DFT results

amorphous SiO2 with a free OH density of 1.4 nm⁻², etch step (*O)3Si(OH) + HF(g) + HF(g) → (*O)2SiF(OH) + *OH + HF(g) (HF breaking the Si-O back bond, with a second HF as the proton's relay), surface Si with pre-reaction bonds to O of 1.62, 1.64, 1.64 and 1.66 Å, of which the 1.66 Å one breaks, lateral cell area 1.45 nm²; r²SCAN+rVV10 (remark: one patch of a glass that a learned potential made; one site of one small amorphous model; other bonds change too; the surface is metastable, as it has a lower form; charges from the smooth valence density); q_Bader(reacting Si) at the TS: 3.24 e; q_Bader(reacting O) at the TS: -1.55 e
a-Si3N4 surface bearing 4.3 NH2 groups and 4.3 NH groups per nm², reaction NH2* + Si(nBu)(OH)3 → C4H11O3Si* + NH3 (Si(nBu)(OH)3 = butyltrihydroxysilane), 1.16 nm² surface unit cell; r²SCAN+rVV10 (remark: one patch of a glass that a learned potential made; the slab has a lower form); Bader partial charge on the reacting Si atom in the transition-state structure: 3.21 e; Bader partial charge on the reacting N atom in the transition-state structure: -1.43 e; Bader partial charge on the reacting O atom in the transition-state structure: -1.58 e; Bader partial charge on the reacting H atom in the transition-state structure: 0.52 e